Computed values

Formula	Symmetry	System	Method	Remark	Shortest I–neighbor distance in the first coordination shell [Å]	Longest center-to-vertex distance in the I coordination polyhedron [Å]
In4Sb3I3	P2/m	-	PBEsol	-	2.904	3.243
antimony sulfoiodide	P2_1/m, No. 11	-1.5% uniaxial strain along [100]	PBE+D3(BJ)	doubtful: the cells may differ in a second way, such as a distortion that only some of them made, so their differences needn't come from the stated change	3.116	3.365
Tl2SrPbI6	C2/m, No. 12	-	r²SCAN	-	3.221	3.681
AuInI4	C2/m, No. 12	-	PBE+D3(BJ)	-	2.921	3.151
LuNbP2I2	Pm, No. 6	-	PBE+D3(BJ)	-	2.981	3.116
beta-bismuth monoiodide	-	-	r2SCAN+D3(BJ)	-	3.110	3.124
RbAu3PI	P3m1, No. 156	+4.5% shear strain between [11-20] and [0001]	PBEsol	doubtful	2.779	2.848